Simulation summary

Compound & Case & Method & Remark & Arrhenius activation energy of the reaction from the adsorbed state (400 °C) [eV] & Log10 of the rate constant of the reaction from the adsorbed state in s⁻¹ (400 °C) & Log10 of the reverse rate constant in s⁻¹ (400 °C) & Arrhenius activation energy of desorption of the gaseous product (400 °C) [eV] & Log10 of the rate constant of desorption of the gaseous product in s⁻¹ (400 °C) & Log10 of the reaction probability per collision (400 °C) \\
\hline
methylated a-SiO$_2$ (SiOCH model) with 2.8 Si-CH$_3$ and 1.4 OH per nm² & reaction O-H* + MoO2Cl2 → O-MoO2Cl* + HCl at a full inhibitor layer of (dimethylamino)trimethylsilane (bound by SiMe3(NMe2) + H* → SiC3H9* + C2H7N; 0.7 per nm²), lateral cell area 1.45 nm², under 10 Pa of gas & transition-state theory on ωB97M-V//r2SCAN+rVV10 & not checked against measurements; one patch of a glass that a learned potential made; the slab may have a lower form; with estimated vibrations & 1.06 & 4.6 & 7.6 & 0.25 & 13.0 & -9.2 \\